[HSE06 hybrid DFT] CaPtAl (010) surface (space group Pbcm), 15.1 Å thick film: vacuum work function = 3.27 eV
[rev-vdW-DF2] Sr4S3 (space group R-3m), (10-11) surface, 7.3 Å film: vacuum work function = 3.37 eV
[WC] Fe6SiSn2 (space group P-62m): magnetic moment = 1.38 μB/atom
[r2SCAN meta-GGA] Hf5TiC6 (space group P-3m1): DOS within ~0.4 eV of EF = 0.133 states/eV per atom
[DFT (PBEsol)] IrNiSi (space group F-43m): DOS within ~0.4 eV of EF = 0.408 states/eV per atom
[PBEsol+DMFT] Mn2FeCo (space group I4/mmm): computed band gap Eg = 0.00 eV
[HSE06 hybrid DFT] Co3Si2Ge (space group P-3m1): magnetic moment = 0.47 μB/atom
[HSE06 hybrid DFT] PtPdV6Ge4 (space group Pm): DOS within ~0.4 eV of EF = 0.435 states/eV per atom
[rev-vdW-DF2] PtAg, (110) surface slab, thickness ≈ 8 Å, indexed as {100} in the underlying cubic cell: vacuum work function = 5.18 eV
[r2SCAN meta-GGA] Na3Ca2TaO6 (space group Fddd), neutral Cu interstitial, 24-atom cell, from the pure elements: E_f = 5.20 eV
[DFT (PBEsol)] NpAl3 (space group Pm-3m) (remark: not the ground state): DOS within ~0.4 eV of EF = 1.667 states/eV per atom, DOS spin polarization near EF = 66.94 %, largest local magnetic moment (spin contribution) = 3.314 μB; vs expt.: ordered moment = 1.2 μB (AuCu3 type, for Np, neutron diffraction or Mössbauer)
[r2SCAN meta-GGA] HgI2, In(Hg) in a sheet, 1 out of 8: computed maximum gap around the Fermi energy = 1.897 eV, computed occupied-unoccupied gap = 0.000 eV
[optB88-vdW] YScIrZn (space group F-43m), (110) surface, 7.1 Å film: vacuum work function = 3.08 eV
[r2SCAN+SOC] RuPdGa2 (110) surface (space group Fm-3m), 10.7 Å thick film: vacuum work function = 4.85 eV
[HSE06 hybrid DFT] PdNiSn4 (space group P4/mmm), (101) surface, 11.0 Å film: computed band gap Eg = 0.00 eV
[optPBE-vdW] Cu3AsSe4 (space group P-43m): DOS within ~0.4 eV of EF = 0.477 states/eV per atom
[DFT (PBEsol)] ScTi5Zn7 (space group R3m): volume per atom = 15.2 Å³/atom
[r2SCAN meta-GGA] Cu2SiO3 (space group Cmc2_1) (remark: doubtful: it relaxed to a cell whose proportions differ from the given one's by over 8%): average electron effective mass = 0.74 mₑ
[DFT (PBEsol)] CaPdNiAl5 (space group Imm2): incompressibility = 88 GPa
[GW (G0W0@PBEsol)] SrLaAgS2Te (space group Cmcm), Te(i)^{0}, 36-atom simulation cell: computed maximum gap around the Fermi energy = 1.907 eV, computed occupied-unoccupied gap = 1.907 eV
[r2SCAN meta-GGA] Sc3AgIn2 (10-10) surface (space group P-3m1), 4.3 Å thick film: DOS within ~0.2 eV of EF = 1.079 states/eV per atom
[r2SCAN+SOC] MgLaY (space group I4mm), Cd substituting for Mg, 1 in 9: DOS within ~0.4 eV of EF = 1.166 states/eV per atom
[HSE06 hybrid DFT] orthorhombic MnCoGe (001) surface, 3.5 Å thick film: DOS within ~0.2 eV of EF = 0.278 states/eV per atom, DOS spin polarization near EF = 4.64 %, largest local magnetic moment (spin contribution) = 4.028 μB
[r2SCAN+D3(BJ)] TiAg2Al9 (space group P4/mmm), V(Al)^{0} (site 1 of 4), relative to the pure elements, supercell of 48 atoms: E_f = 0.93 eV